Computed values

Calculations on SnPd₂Mg (space group P4/mmm) with r2SCAN meta-GGA yield an occupation n_4d per Pd atom of 9.5, a normalized first moment of the occupied Pd 4d projected density of states about E_F of -3.43 eV, an occupation n_5s per Sn atom of 1.4, a normalized first moment of the occupied Sn 5s projected density of states about E_F of -8.30 eV, an occupation n_5p per Sn atom of 3.0 and a normalized first moment of the occupied Sn 5p projected density of states about E_F of -3.87 eV.
With r2SCAN meta-GGA, we obtain for Eu2Pd2In (space group C2/c) an occupation n_5s per In atom of 1.1, a normalized first moment of the occupied In 5s projected density of states about E_F of -5.87 eV, an occupation n_5p per In atom of 2.1 and a normalized first moment of the occupied In 5p projected density of states about E_F of -2.18 eV.
With r²SCAN+rVV10, we obtain for AlInMnSe₄ (space group I4̄) an occupation n_4p per Se atom of 4.7 and a barycentre of the filled part of the Se 4p band referenced to the valence band edge E_v of -2.26 eV.
With r2SCAN meta-GGA, we obtain for CaSbF5 (space group C2/c) an occupation n_5s per Sb atom of 1.8, a barycentre of the filled part of the Sb 5s band referenced to the valence band edge E_v of -5.71 eV, an occupation n_5p per Sb atom of 1.0, a barycentre of the filled part of the Sb 5p band referenced to the valence band edge E_v of -5.63 eV, an occupation n_2p per F atom of 5.7 and a barycentre of the filled part of the F 2p band referenced to the valence band edge E_v of -4.14 eV.
Calculations on SrLa2PtO5 (space group P4/mbm) with r2SCAN meta-GGA yield an occupation n_5d per La atom of 1.2, a barycentre of the filled part of the La 5d band referenced to the valence band edge E_v of -3.45 eV, an occupation n_4f per La atom of 0.3, a barycentre of the filled part of the La 4f band referenced to the valence band edge E_v of -2.39 eV, an occupation n_5d per Pt atom of 8.2 and a barycentre of the filled part of the Pt 5d band referenced to the valence band edge E_v of -2.62 eV.
Calculations on LaTaO4 (space group Pbca) with r2SCAN meta-GGA yield an occupation n_2p per O atom of 4.9 and a barycentre of the filled part of the O 2p band referenced to the valence band edge E_v of -2.12 eV.
Calculations on Ba3In2(HPO3)6 (space group R-3) with r2SCAN meta-GGA yield an occupation n_5p per Ba atom of 6.0, a barycentre of the filled part of the Ba 5p band referenced to the valence band edge E_v of -10.07 eV, an occupation n_5s per In atom of 0.5, a barycentre of the filled part of the In 5s band referenced to the valence band edge E_v of -6.24 eV, an occupation n_5p per In atom of 0.8 and a barycentre of the filled part of the In 5p band referenced to the valence band edge E_v of -4.51 eV.
Calculations on SrRh2B2 (space group I4/mmm) with r2SCAN meta-GGA yield an occupation n_4d per Rh atom of 8.2, a normalized first moment of the occupied Rh 4d projected density of states about E_F of -3.68 eV, an occupation n_2p per B atom of 2.4 and a normalized first moment of the occupied B 2p projected density of states about E_F of -3.76 eV.
Calculations on Ni5CuSb2 (space group I4/mmm) with r2SCAN meta-GGA yield an occupation n_5p per Sb atom of 3.6 and a normalized first moment of the occupied Sb 5p projected density of states about E_F of -5.32 eV.
With r2SCAN meta-GGA, we obtain for Ga₄Ni₄Ca₃ (space group I4̄3m) an occupation n_3d per Ni atom of 8.9, a normalized first moment of the occupied Ni 3d projected density of states about E_F of -1.99 eV, an occupation n_4s per Ga atom of 1.5, a normalized first moment of the occupied Ga 4s projected density of states about E_F of -6.50 eV, an occupation n_4p per Ga atom of 2.7 and a normalized first moment of the occupied Ga 4p projected density of states about E_F of -2.43 eV.
With r²SCAN+rVV10, we obtain for C₁₈H₂₀N₂Se₂ (space group P1̄) an occupation n_4p per Se atom of 3.8 and a barycentre of the filled part of the Se 4p band referenced to the valence band edge E_v of -2.60 eV.
Calculations on C₆H₁₈Cl₂N₂O₂ (space group P1̄) with r²SCAN+rVV10 yield an occupation n_2p per N atom of 3.6, a barycentre of the filled part of the N 2p band referenced to the valence band edge E_v of -7.00 eV, an occupation n_3p per Cl atom of 5.7 and a barycentre of the filled part of the Cl 3p band referenced to the valence band edge E_v of -0.53 eV.